Computed values

gallium aluminum oxide Ga3AlO6 (space group R3, No. 146), -1% biaxial strain parallel to (0001) by GGA-PBE => volume 9.6 Å³ per atom
titanium vanadium oxide TiVO4 (space group Pnc2, No. 30), -2% strain applied along the [001] axis by PET-OMat-S (machine-learned potential) => volume 10.3 Å³ per atom
MnFeNi2P2 (space group Pmn21), +1% uniaxial strain along [100] by GGA-PBE => unit cell dimension a 3.528 Å, unit cell dimension b 5.640 Å, c lattice constant 6.725 Å, crystal density 7.199 g/cm^3, avg. NN distance rNN 2.214 Å, smallest first-neighbour distance of manganese 2.277 Å
KMg2Se2 (space group I4/mmm), at 1.5 GPa by GGA-PBE => volume 27.1 Å³ per atom
O6Si2Ti (space group C2, No. 5), -1% biaxial strain parallel to (001) by CHGNet 0.3.0 (machine-learned potential) => volume 15.8 Å³ per atom
yttrium scandium indium nitride YScInN3 (space group I4mm, No. 107), +2% biaxial strain parallel to (100) by r²SCAN (remark: doubtful) => smallest first-neighbour distance of nitrogen 2.236 Å, distance from nitrogen to the furthest atom in its first coordination sphere 2.652 Å
bismuth scandium nitride BiScN2 (space group C2/m, No. 12) by r²SCAN (remark: doubtful: it includes the strain energy of another functional's geometry) => heat of formation -0.59 eV atom⁻¹
gallium lutetium oxide GaLu3O6 (space group R3, No. 146), lattice parameters set to GaSc3O6 values by GGA-PBEsol (remark: doubtful) => reciprocal of the direction-averaged inverse hole effective mass 3.660 m₀
Pb4S3Se (space group Pmmm, No. 47) by SevenNet-l3i5 (machine-learned potential) => volume 27.8 Å³ per atom
potassium yttrium hafnium oxide KYHf2O6 (space group Amm2, No. 38), lattice parameters set to KLaHf2O6 values by r²SCAN => reciprocal of the direction-averaged inverse hole effective mass 1.566 m₀
Ti3PtSi4 (space group Pm) by r²SCAN => volume 14.8 Å³ per atom
tungsten molybdenum telluride WMoTe4, two-dimensional structure by rev-vdW-DF2 => calculated lowest direct bandgap 1.234 eV
ClCu2I (space group P4mm, No. 99) by DFT-LDA => electron effective mass 0.22 m₀
intermetallic AuIn2Sn2 (space group Aea2, No. 41), +4.5% biaxial strain parallel to (001) by RPBE => D(E) averaged from about 0.2 eV below to about 0.2 eV above EF 0.379 states/eV per atom
GeSi5 (space group C2/m, No. 12) by optB88-vdW => calculated bandgap 0.65 eV
AlAsInP (space group Pmm2, No. 25) by PET-MAD-S 1.6 (machine-learned potential) => ΘD (elastic) 326.6 K
intermetallic Ag5CuSn2 (space group Pmm2, No. 25), +0.5% strain applied along the [010] axis by r²SCAN => distance from tin to the furthest atom in its first coordination sphere 3.055 Å, mean transverse normal strain -0.187 %
sodium lanthanum manganese oxide NaLaMn2O6 (space group P4/mmm, No. 123) by GGA-PBEsol (remark: not the ground state; doubtful) => D(E) averaged from about 0.2 eV below to about 0.2 eV above EF 0.172 states/eV per atom, spin polarization near EF 98.53 %
KAsF6 (potassium hexafluoroarsenate(V)) (space group R-3, No. 148) by r2SCAN+rVV10 (remark: doubtful) => reciprocal of the direction-averaged inverse hole effective mass 8.270 m₀
indium gallium nitride In5Ga3N8 (space group P-4, No. 81), +1% biaxial strain parallel to (001) by GGA-PBE => out-of-plane strain ε⊥ for the (001) orientation -1.232 %
intermetallic YCd3 (space group Fm-3m, No. 225), under 3 GPa pressure by DFT-LDA => D(E) averaged from about 0.2 eV below to about 0.2 eV above EF 0.298 states/eV per atom, Fermi velocity averaged over the Fermi surface 8.697 10⁵ m/s
Cs2HgO2 (space group I4/mmm) by r²SCAN => calculated bandgap 2.46 eV
In2GaAlO6 (space group Cm), +6.75% shear strain between [001] and [010] by HSE06@PBE => calculated bandgap 3.36 eV
KBiO3 (potassium bismuthate) (space group R-3c, No. 167) by PBE0@PBE (remark: doubtful: the step to a band edge, which was taken from another method's bands, may not hold here) => calculated bandgap 1.02 eV [expt.: KBiO3 (phase not stated): band gap 2.04 eV]